DFT results

Q: What does ωB97M-V//r2SCAN+rVV10 give for ClF3 on OH/H-terminated Si(100)-(2×1), one of each per dimer, with the OH groups all on one side of the dimer row (coverage 0.85 per nm², reacted: split into Cl (on Si) and 3 × F (on Si), 3 Cl-F bonds opened) (remark: not checked against measurements; other products may be lower)?
A: The reactive adsorption energy from the gas (negative if exothermic) is -11.75 eV.